## amorphous indium zinc oxide with an atomic In:Zn ratio of 5:1, O atom (of those within 4 Å) whose 1s level changes most at an O vacancy holding one H (charge -1; with two electrons trapped on metals)
LAK ΔSCF on r²SCAN geometries results
remark: not checked against measurements; a learned potential made the glass; most sites may ionize in a larger cell; some sites aren't minima in HSE06; most sites are probably less stable than at charge +1
1σ width of the O 1s core-level shift (CLS) distribution for 13 sites: 0.32 eV